Calculated properties

r²SCAN gives C3Si (#115) a Hill shear modulus of 278.4 GPa, a polycrystalline Young's modulus (Hill) of 631.9 GPa, a single-crystal elastic constant C11 of 666.6 GPa, a single-crystal elastic constant C12 of 19.16 GPa and a single-crystal elastic constant C13 of 134.5 GPa.
PET-MAD-S 1.6 (machine-learned potential) gives NaSr2SiI (P4mm) a Hill shear modulus of 9.64 GPa, a polycrystalline Young's modulus (Hill) of 24.20 GPa, a single-crystal elastic constant C11 of 52.09 GPa, a single-crystal elastic constant C12 of 10.30 GPa, a single-crystal elastic constant C13 of 1.32 GPa and a single-crystal elastic constant C33 of 28.17 GPa.
WC gives CaMg2N2 (#164) a Hill shear modulus of 75.22 GPa, a polycrystalline Young's modulus (Hill) of 180.6 GPa, a single-crystal elastic constant C11 of 211.5 GPa, a single-crystal elastic constant C12 of 60.70 GPa and a single-crystal elastic constant C13 of 51.36 GPa.
SevenNet-l3i5 (machine-learned potential) gives L12 NbIr3 a Hill shear modulus of 107.7 GPa, a polycrystalline Young's modulus (Hill) of 289.6 GPa, a single-crystal elastic constant C11 of 424.1 GPa, a single-crystal elastic constant C12 of 254.4 GPa, a single-crystal elastic constant C44 of 126.3 GPa and a Poisson's ratio (Voigt–Reuss–Hill average) of 0.345.
rigid-ion Morse (force field) gives ScAlO3 (#146) (R3 order with 62% unlike pairs) a Hill shear modulus of 97.58 GPa, a polycrystalline Young's modulus (Hill) of 256.8 GPa, a maximum phonon frequency at Γ (simulation cell) of 862.8 cm^-1, a relative energy vs. the R32 ordering with 75% heteroatomic pairs of -10.18 meV per atom, a Poisson's ratio (Voigt–Reuss–Hill average) of 0.316 and a longitudinal acoustic velocity (polycrystalline average) of 9.589 km s⁻¹. In the lab, ScAlO3 (perovskite, Pnma) shows a shear modulus of 140 GPa (isotropic aggregate value) and a longitudinal speed of sound of 10.08 km/s (isotropic aggregate).
SevenNet-l3i5 (machine-learned potential) gives BaCa4Si3 (P4/mmm) a Hill shear modulus of 18.97 GPa, a polycrystalline Young's modulus (Hill) of 48.74 GPa, a single-crystal elastic constant C11 of 62.22 GPa, a single-crystal elastic constant C12 of 26.59 GPa, a single-crystal elastic constant C13 of 26.37 GPa and a single-crystal elastic constant C33 of 56.84 GPa.
PET-OMat-S (machine-learned potential) predicts that Sn2CGe (P-4m2) has a Hill shear modulus of 30.96 GPa, a polycrystalline Young's modulus (Hill) of 80.26 GPa, a single-crystal elastic constant C11 of 102.9 GPa, a single-crystal elastic constant C12 of 47.74 GPa, a single-crystal elastic constant C13 of 49.89 GPa and a single-crystal elastic constant C33 of 90.62 GPa.
PET-OMat-S (machine-learned potential) predicts that Hf6CoNi3Si6 (#8) has a Hill shear modulus of 84.57 GPa, a polycrystalline Young's modulus (Hill) of 216.9 GPa, a Poisson's ratio (Voigt–Reuss–Hill average) of 0.282, a longitudinal acoustic velocity (polycrystalline average) of 5.271 km s⁻¹, a polycrystalline transverse sound velocity of 2.902 km s⁻¹ and an elastic Debye temperature θD of 388.4 K.
PET-OMat-S (machine-learned potential) gives ordered GeS0.5Se0.5 (#123) a Hill shear modulus of 34.25 GPa, a polycrystalline Young's modulus (Hill) of 88.06 GPa, a single-crystal elastic constant C11 of 110.8 GPa, a single-crystal elastic constant C12 of 70.23 GPa, a single-crystal elastic constant C13 of 23.38 GPa and a single-crystal elastic constant C33 of 160.3 GPa.
SevenNet-0 (machine-learned potential) gives ScGaO3 (#12) a Hill shear modulus of 59.44 GPa and a polycrystalline Young's modulus (Hill) of 155.9 GPa.
MACE-MPA-0 (machine-learned potential) predicts that FeMnNiPt (#123) has a Hill shear modulus of 90.04 GPa, a polycrystalline Young's modulus (Hill) of 233.0 GPa, a single-crystal elastic constant C11 of 260.1 GPa, a single-crystal elastic constant C12 of 111.5 GPa, a single-crystal elastic constant C13 of 169.3 GPa and a single-crystal elastic constant C33 of 312.6 GPa.
SevenNet-0 (machine-learned potential) predicts that Ta8Nb2Ge5 (C2/m) has a Hill shear modulus of 34.13 GPa and a polycrystalline Young's modulus (Hill) of 96.29 GPa.